r²SCAN+rVV10 predicts that an isolated slab with 8 metal-atom layers built from bulk ferroelectric Pca21 HfO2 in the (110) orientation (polar axis c, with 3 × (O added as a peroxide) on each face per 36 Å² cell) (remark: not checked against measurements) has a mean bond length of peroxide O bound to 3 cations (at the face with the lower vacuum level) of 2.16 Å and a mean Bader charge of peroxide O bound to 3 cations (at the face with the lower vacuum level) of -0.80 e. r²SCAN+rVV10 gives a substrate-free Hf0.5Zr0.5O2 film 8 cation layers thick, cut parallel to the (112) plane of the tetragonal P42/nmc crystal (indexed on a 3.6 × 3.6 × 5.2 Å cell, Hf and Zr in alternate planes, with 3 × (O added as a peroxide) on each face per 37 Å² cell) (remark: not checked against measurements; it may have no barrier to the lower form; only metastable) a mean bond length of peroxide O bound to 3 cations (at the face with the higher vacuum level) of 2.18 Å and a mean Bader charge of peroxide O bound to 3 cations (at the face with the higher vacuum level) of -0.78 e. r²SCAN+rVV10 gives a substrate-free ZrO2 film 5 cation layers thick, cut parallel to the (101) plane of the tetragonal P42/nmc crystal (indexed on a 3.6 × 3.6 × 5.2 Å cell, with 4 × (O added as a peroxide) on each face per 45 Å² cell) (remark: not checked against measurements) a mean bond length of peroxide O bound to 3 cations (at the face with the lower vacuum level) of 2.24 Å and a mean Bader charge of peroxide O bound to 3 cations (at the face with the lower vacuum level) of -0.72 e.